[GGA-PBEsol] Cr16SiB15 (#38): magnetic moment = 0.0 μB per atom
[r²SCAN] CuSc3O6 (#2): largest atomic moment = 0.08 μB, magnetisation = 0.00 T, lead of parallel spins over the best other order = 2 meV per magnetic atom
[r2SCAN+rVV10] LiSr4BiTe3 (#59), neutral v_Te defect: change of the net moment by a vacancy = 0.00 μB
[r²SCAN] CuAu3 (#217), (310) slab: surface energy = 1.1 J/m²
[the study of a defect in HSE06 (with r2SCAN+rVV10's lattice and size correction)] BiMg3Al5Te9 (#1), Br_Te defect: defect's acceptor level by HSE06, above the valence-band top = 1.59 eV, defect's deepest level by HSE06, from the nearer band edge = 0.75 eV, Br's donor level below the conduction-band bottom, by HSE06 = 0.75 eV
[r²SCAN] AlReO4 (#12): magnetic moment = 0.0 μB per atom
[r²SCAN] YAl3C3 (#160), neutral v_Al defect, Al-rich limit: formation energy = 5.1 eV
[HSE] Tl2Sr11Zn23O36 (#1), spin polarization neglected: calculated band gap = 2.2 eV
[r²SCAN] MgMo3B8 (Fmmm): volume = 9 Å³ per atom
[r2SCAN+rVV10] Sr2Ga2Ge2O (P63/mmc), (10-14) surface: surface energy = 1.1 J/m²
[r²SCAN] NaMo6Sb2 (#139): volume = 18 Å³ per atom
[r2SCAN+U+rVV10] CaCu3O4 (#223), (111) slab: surface energy = 1.6 J/m²
[r²SCAN] Zr32C31 (#221), (100) slab (remark: on the Zr8C7 side of (100), next to Zr): energy of H2's fragments side by side in r2SCAN = -1.43 eV
[r2SCAN+rVV10] Sb5Se5S2 (#12), (10-1) slab: surface energy = 0.2 J/m²
[PBE0] CaMgW2O8 (#14): calculated least direct gap = 7.31 eV, density = 5.05 g/cm³, energy above competing phases = 56 meV/atom
[r²SCAN] Na2Li2Rh4Pd8Ge3Si3 (#12): calculated band gap = 0.0 eV